First-principles data

Calculations on an O atom (bonded to 2 In and 2 Zn; 3.40 Å from the defect) at interstitial H (charge -1; as a hydroxyl; nearest metals In at 2.7 Å, In at 2.7 Å, In at 2.9 Å, In at 3.1 Å and Zn at 3.1 Å) in amorphous InZnO_x (In/Zn = 1/1) with r²SCAN (remark: not checked against measurements; a learned potential made the glass; it may ionize in a larger cell; metals trap two of the electrons, and in HSE06 such forms are almost never as stable as charge +1; includes a lasting rearrangement of the glass; without the cell's charged background, about 0.2 eV higher per unit of positive charge; with the core hole its sign may differ) yield an O 1s binding energy shift without final-state effects, relative to the O average in the defect-free film of 0.10 eV and an initial-state chemical shift of the O 1s XPS binding energy from the same atom's defect-free value of 0.15 eV.

With ωB97M-V//PBE0-D3(BJ), we obtain for the gas-phase reaction ZnCl(OEt) → ZnCl + OEt (remark: not checked against measurements; unsure, as CCSD(T) disagrees) a BDE_298 of 338.0 kJ mol⁻¹, a reaction Gibbs free energy at 298 K and 1 bar of 290 kJ mol⁻¹, a reaction Gibbs free energy at 500 K and 1 bar of 256 kJ mol⁻¹ and a reaction Gibbs free energy at 700 K and 1 bar of 221 kJ mol⁻¹.

With r²SCAN, we obtain for the 96 O atoms in non-crystalline InGaZnO₄ formed by cooling at 270 kelvin per picosecond (pristine, quenched model 7) (remark: not checked against measurements; a learned potential made the glass) a standard deviation of per-atom O 1s binding-energy shifts in the initial-state approximation of 0.34 eV, a minimum initial-state O 1s binding energy shift relative to the mean of -0.72 eV and a maximum initial-state O 1s binding-energy shift relative to the mean over these atoms of 0.70 eV.

With r²SCAN-D4//ωB97X-D3(BJ), we obtain for the gas-phase dissociation SMe → CH3 + S (parent molecule: methanethiyl radical) (remark: not checked against measurements) a bond dissociation energy (BDE) at 0 K of 3.05 eV.

With harmonic transition-state theory on optB88-vdW//rev-vdW-DF2, we obtain for the surface reaction SiH₃N(CH₃)₂(a) → N(CH₃)₂(a) + SiH₃(a) on Si-terminated MnP-structured RhSi(011) (axes b < a < c) (remark: the same calculation in rev-vdW-DF2 missed its lab check on barriers; it probably has a faster way to split) a log10 k_f(200 °C) in s⁻¹ of 6.4, a log10 k_f(300 °C) in s⁻¹ of 7.6, a log10 k_f(400 °C) in s⁻¹ of 8.4, a log10 of the backward rate constant in site⁻¹ s⁻¹ at 300 °C and unit coverages of 3.9 and a log10 of the fraction of gas-phase collisions with the surface that lead to reaction at 300 °C of 0.0.

With r²SCAN, we obtain for C-doped InP (F-43m, 3.1×10²⁰ cm⁻³, 1.56% of P sites substituted) (neutral dopant repeated periodically, cell clamped at the dopant-free r2SCAN+rVV10 lattice, SO coupling ignored) (remark: the same calculation in HSE06 missed its lab check) a calculated doping-induced change in the separation of the host-like conduction and valence band edges of -0.057 eV.

Calculations on the reaction MoCl5 → MoCl4* + Cl* at a full inhibitor layer of bis(dimethylamino)dimethylsilane (bound by SiMe2(NMe2)2 → SiC6H17N2* + ½ H2; 2.0 per nm²) on clean molybdenum (110) surface (1.54 nm² surface unit cell, gas-phase pressure of 10 Pa) with transition-state theory on rev-vdW-DF2//r²SCAN+rVV10 (remark: not checked against measurements; from a constrained structure, not a true saddle; the inhibitors move aside, over an unknown barrier; with estimated vibrations) yield a log10 of the reaction probability at 400 °C of 0.0.

With B2GP-PLYP-D3(BJ)//ωB97X-D3(BJ), we obtain for gaseous MnI(CO)3 (name: tricarbonyliodomanganese) (remark: not checked against measurements; a ground state's spin is unsure) an adiabatic ionisation energy of 7.66 eV.

With rev-vdW-DF2, we obtain for a 4-atom Cu cluster on bare rutile TiO2(110) (unreacted with the surface) (remark: the same calculation in r2SCAN+rVV10 missed its lab check; the program warned about an electronic state; depends on the slab's thickness) an energy of the heaped or upright form less the flat-lying form of 0.00 eV.

Calculations on SiHCl₃/W(110) with detailed balance with unit sticking on optB88-vdW//rev-vdW-DF2 (remark: the same calculation in rev-vdW-DF2 missed its lab check on binding energies; some starts fell apart, so it may be short-lived) yield a log10 of the desorption rate constant in s⁻¹ at 200 °C of 10.5, a log10 of the desorption rate constant in s⁻¹ at 300 °C of 11.4 and a log10 of the desorption rate constant in s⁻¹ at 400 °C of 12.0.

With ωB97M-V/SMD//B3LYP-D4, we obtain for the aqueous cleavage of the Si-Ge bond of Si(GeH3)(OH)2-GeH3 (a cluster model of SiGe) by H3PO4 (3 further explicit waters, etchant at 1 mol/L, associative path) (remark: this method missed its lab check; the change with temperature is unreliable; ωB97M-V's barriers for Ge and SiGe are far above those from measured etch rates) a Gibbs energy of activation at 80 °C taken as the largest increase from the reactants or any preceding minimum of 92.2 kJ mol⁻¹, a log10 of the pseudo-first-order Eyring rate constant per bond in s⁻¹ at 80 °C and 1 mol/L etchant of -0.8, a Gibbs energy of activation at 160 °C taken as the largest increase from the reactants or any preceding minimum of 110.5 kJ mol⁻¹ and a log10 of the pseudo-first-order Eyring rate constant per bond in s⁻¹ at 160 °C and 1 mol/L etchant of -0.4.

Calculations on the reaction of adsorbed NiCl₂ with adsorbed Si to form adsorbed NiCl and adsorbed SiCl on the Si-terminated (111) facet of NiSi₂ with RPBE//rev-vdW-DF2 (remark: this method puts whole depositions too far uphill) yield a reaction energy relative to isolated adsorbed species, without coadsorbate interactions of -0.42 eV.

Calculations on BaAl2Ge2 (I4/mmm) (r2SCAN structure) with r²SCAN + SOC yield a product of bulk resistivity and electron mean free path for current along a, with constant mean free path of 56.2 ×10⁻¹⁶ Ω m², a resistivity–mean free path product for transport along c, constant-λ approximation of 58.8 ×10⁻¹⁶ Ω m² and a ρ_0λ from the directionally averaged conductivity in the constant-mean-free-path approximation of 57.1 ×10⁻¹⁶ Ω m².

With HSE06, we obtain for an oxygen–hafnium divacancy (V(O)–V(Hf)) in baddeleyite-type HfO₂ (charge -3, spin 1/2, on the O site with 3 Hf at a mean 2.08 Å, about C1 symmetry, nucleus: O with 4 Hf at 2.12 to 2.26 Å, 4.88 Å from the atom with the most spin) a principal component of A(¹⁷O) with the smallest absolute value of -6.61 MHz, a ¹⁷O A-tensor eigenvalue of intermediate magnitude of -6.80 MHz, an oxygen-17 hyperfine interaction tensor eigenvalue farthest from zero of -10.1 MHz and a core-polarization contribution to the ¹⁷O isotropic hyperfine coupling constant of 0.55 MHz.

With HSE06//r²SCAN+rVV10, we obtain for the reaction O(surface) + 1/2 S2(g) → S(surface) + 1/2 O2(g) on initially bare (101̄0) surface of wurtzite ZnO after O→S exchange of 1.5 per nm² (1.34 nm² slab cell) (remark: not checked against measurements) a mean reaction energy between zero coverage and this coverage of 0.44 eV.

Calculations on the second transition state in the aqueous cleavage of the B-N bond of B(OH)2-NHBH2 (a cluster model of boron nitride) by HF with H3O⁺ (3 further explicit waters, etchant at 1 mol/L, its parts already together, associative path; at this point: H transfer) with B3LYP-D4/C-PCM yield a B-N bond distance (bond to the leaving group) of 1.505 Å and an imaginary frequency magnitude of 552 1/cm.